Simulation summary

SCAN predicts that Co5Ir (P4/mmm) has an electronic DOS in a window of about ±0.2 eV centered on the Fermi energy of 0.825 states/eV per atom, a degree of spin polarisation around E_F of -26.78 % and a largest local magnetic moment (spin contribution) of 1.856 μB.
vdW-DF2 gives Al2B3N3As2 (R3m) (using the Al2B3N3P2 cell parameters) an electronic DOS in a window of about ±0.2 eV centered on the Fermi energy of 0.120 states/eV per atom.
r2SCAN gives Ca4Mn3Zn (Pmm2) (at 4.5 GPa) an electronic DOS in a window of about ±0.2 eV centered on the Fermi energy of 0.849 states/eV per atom, a degree of spin polarisation around E_F of -34.16 % and a largest local magnetic moment (spin contribution) of 4.005 μB.
LDA predicts that NbMo3CN3 (P3m1) has an electronic DOS in a window of about ±0.2 eV centered on the Fermi energy of 0.349 states/eV per atom.
r2SCAN+rVV10 predicts that PdZrF6 (R-3) (at 4.5 GPa) has an electronic DOS in a window of about ±0.2 eV centered on the Fermi energy of 1.099 states/eV per atom.
PBEsol gives Sc3Mn2PtGe3 (Amm2) (spins alternating (010) planes) an electronic DOS in a window of about ±0.2 eV centered on the Fermi energy of 0.951 states/eV per atom, a largest local magnetic moment (spin contribution) of 2.392 μB and an energy relative to the FM-initialized state of 33.81 meV per Mn atom.
PBEsol gives Sc2PdSb3 (P-4m2) (-1.5% isotropic strain within the (001) plane) an electronic DOS in a window of about ±0.2 eV centered on the Fermi energy of 0.609 states/eV per atom, a strain energy of 4.593 meV/atom and an average of the two in-plane principal stresses (tension taken as positive) of -2.362 GPa.
N12 predicts that ordered Hf1.5Zr1.5N (R32) (external pressure of 9 GPa) has an electronic DOS in a window of about ±0.2 eV centered on the Fermi energy of 0.742 states/eV per atom.
PBEsol predicts that PdHgIn4 (P4/mmm) has an electronic DOS in a window of about ±0.2 eV centered on the Fermi energy of 0.355 states/eV per atom, a G_H of 21.45 GPa, a VRH Young's modulus of 57.44 GPa, a C11 of 94.15 GPa, a C12 of 45.80 GPa and a C13 of 47.04 GPa.
HSE06 gives CoB (I41/amd) an electronic DOS in a window of about ±0.2 eV centered on the Fermi energy of 0.268 states/eV per atom.
PBEsol predicts that ZnMnGe (P4/nmm) (using the MgMnGe cell parameters) has an electronic DOS in a window of about ±0.2 eV centered on the Fermi energy of 0.512 states/eV per atom, a degree of spin polarisation around E_F of -36.45 % and a largest local magnetic moment (spin contribution) of 2.266 μB.
optB86b-vdW predicts that PbCdSe2 (P4/mmm) has an electronic DOS in a window of about ±0.2 eV centered on the Fermi energy of 0.564 states/eV per atom.
TM predicts that BaRh2O6 (P-31m) (remark: doubtful: the average over energy may be far from the value at the Fermi level itself, and can even change the other way) has an electronic DOS in a window of about ±0.2 eV centered on the Fermi energy of 0.548 states/eV per atom.
r2SCAN+rVV10 gives Pt2Co2GeSi3 (Pm) (under +5.4% shear between [001] and [010]) an electronic DOS in a window of about ±0.2 eV centered on the Fermi energy of 0.207 states/eV per atom.
SCAN gives Au2CoSn (F-43m) an electronic DOS in a window of about ±0.2 eV centered on the Fermi energy of 0.259 states/eV per atom, an average Fermi velocity of 9.407 10⁵ m/s, a degree of spin polarisation around E_F of -9.34 % and a largest local magnetic moment (spin contribution) of 1.948 μB.
WC gives Zr2VSb (P4/mmm) an electronic DOS in a window of about ±0.2 eV centered on the Fermi energy of 0.792 states/eV per atom and an average Fermi velocity of 3.016 10⁵ m/s.
vdW-DF-cx gives CaCuSb (P6_3/mmc) an electronic DOS in a window of about ±0.2 eV centered on the Fermi energy of 0.081 states/eV per atom.
PBEsol predicts that TaCo (Pm-3m) (remark: not the ground state) has an electronic DOS in a window of about ±0.2 eV centered on the Fermi energy of 1.231 states/eV per atom, an average Fermi velocity of 2.527 10⁵ m/s, a degree of spin polarisation around E_F of -8.19 % and a largest local magnetic moment (spin contribution) of 1.298 μB.
HSE12s gives NbS2 (R-3m) an electronic DOS in a window of about ±0.2 eV centered on the Fermi energy of 0.545 states/eV per atom and an average Fermi velocity of 4.946 10⁵ m/s.
r2SCAN gives RuCo3Ni3 (R3m) (remark: doubtful: the average over energy may be far from the value at the Fermi level itself, and can even change the other way) an electronic DOS in a window of about ±0.2 eV centered on the Fermi energy of 1.123 states/eV per atom.
HSE06 predicts that MoMnCo6 (P-6m2) has an electronic DOS in a window of about ±0.2 eV centered on the Fermi energy of 0.340 states/eV per atom, a degree of spin polarisation around E_F of -23.99 % and a largest local magnetic moment (spin contribution) of 4.125 μB.
PBEsol predicts that NbMo6 (R-3m) (-1.2% isotropic strain within the (0001) plane) has an electronic DOS in a window of about ±0.2 eV centered on the Fermi energy of 0.511 states/eV per atom, a strain energy of 5.798 meV/atom and an average of the two in-plane principal stresses (tension taken as positive) of -4.862 GPa.
HSE12 predicts that MgInB4 (P6/mmm) has an electronic DOS in a window of about ±0.2 eV centered on the Fermi energy of 0.097 states/eV per atom.
PBEsol predicts that SnCd3Se4 (I4/mmm) (-2% isotropic strain within the (001) plane) has an electronic DOS in a window of about ±0.2 eV centered on the Fermi energy of 0.187 states/eV per atom, a strain energy of 8.815 meV/atom and an average of the two in-plane principal stresses (tension taken as positive) of -3.051 GPa.
r2SCAN gives CaAgAs2 (P4/nmm) (remark: doubtful: it relaxed to a cell whose proportions differ from the given one's by over 8%) an electronic DOS in a window of about ±0.2 eV centered on the Fermi energy of 0.660 states/eV per atom.
LDA+SOC gives MgPt2 (Fd-3m) (on the lattice of MgNi2) an electronic DOS in a window of about ±0.2 eV centered on the Fermi energy of 0.535 states/eV per atom.
PBEsol gives Fe5Pt3 (I4/mmm) (using the Fe5Co3 cell parameters) an electronic DOS in a window of about ±0.2 eV centered on the Fermi energy of 1.419 states/eV per atom, a degree of spin polarisation around E_F of -39.59 %, a C11 of 542.6 GPa, a C12 of 156.5 GPa, a C13 of 417.3 GPa and a C33 of 273.4 GPa.
SCAN predicts that Cr2Ru (Fd-3m) (external pressure of 4.5 GPa) has an electronic DOS in a window of about ±0.2 eV centered on the Fermi energy of 0.715 states/eV per atom.
HSE06 predicts that Hf2NbGa (Cmcm) has an electronic DOS in a window of about ±0.2 eV centered on the Fermi energy of 0.599 states/eV per atom.
MS0 gives Fe7Pb (I4/mmm) an electronic DOS in a window of about ±0.2 eV centered on the Fermi energy of 0.613 states/eV per atom, a degree of spin polarisation around E_F of -25.55 % and a largest local magnetic moment (spin contribution) of 2.671 μB.
optPBE-vdW predicts that Zn4Cu3 (I4/mmm) has an electronic DOS in a window of about ±0.2 eV centered on the Fermi energy of 0.246 states/eV per atom.
LDA predicts that Zr6CrSb2 (P-62m) (-1.5% strain applied along the [1-100] axis) has an electronic DOS in a window of about ±0.2 eV centered on the Fermi energy of 0.912 states/eV per atom.